crystal  space group  case  method  result
Ca2RhNiZn  Imm2  -  DFT (LDA)  density of states N(E) averaged over approximately EF ± 0.2 eV 0.457 states/eV per atom
chalcopyrite BeSiN2  I-42d  (110) biaxial strain, ε = +2%  PET-MAD-S 1.6 (machine-learned potential)  energy relative to the unstrained structure 11.88 meV atom⁻¹; average in-plane stress (σxx + σyy)/2 (tensile > 0) 10.88 GPa
AgMgBO3  P-1  -  WC  theoretical minimum direct band gap 1.536 eV
Na2SnCl4F2  C2/m  -  SevenNet-0 (machine-learned potential)  ΔEf -1.80 eV/atom